Calculated properties

| compound | space group | method | exfoliation energy [meV/Å²] | exfoliation energy [meV/atom] | exfoliation energy without relaxing the layer [meV/Å²] | layer ionisation energy [eV] |
|---|---|---|---|---|---|---|
| NpCl3F | C2/m | r²SCAN+rVV10 | 14.5 | 64 | 19.6 | 7.29 |